Computed values

r2SCAN-D4//ωB97X-D3(BJ) run on the gas-phase dissociative electron attachment e⁻ + FeI2(CO)4 → FeI(CO)4⁻ + I (remark: not checked against measurements; the double hybrid and the other functionals disagree) finished: reaction threshold energy from thermochemistry at 0 K = -1.44 eV